Q: What does rVV10 give for At2Cl (C2, no. 5)?
A: The avg. NN distance at the Cl site (2 neighbors) is 2.757 Å.